Computed values

Formula & Space group & Case & Theory & Electron work function [eV] \\
\hline
(11-20)-oriented CuTiGe surface & P63mc, No. 186 & 6.1 Å thick & DFT (r2SCAN) & 4.52 \\